Within HSE06+D3(BJ), triclinic C<sub>24</sub>H<sub>20</sub>ClNO<sub>2</sub>Te<sub>2</sub> in P-1 is found to have a ΔH<sub>f</sub> of 0.0 eV atom⁻¹.

Within GGA-PBEsol, InAlS2 in I-42d is found to have a ΔH<sub>f</sub> of -0.7 eV atom⁻¹.